DFT results

At the PBEsol on r2SCAN geometries level, a recoiling Sb atom in GaSb in F-43m (bonded to 4 Ga, 144-atom cell at 0 K, kicked about 3° off [-1-1-1], 3° from pointing at a bonded neighbour, on a line that passes 0.1 Å from the Ga atom 2.6 Å ahead, one trajectory after a recoil of 8.29 eV) (remark: not checked against measurements) shows a max. PE over trajectory frames (perfect lattice taken as zero) of 5.54 eV.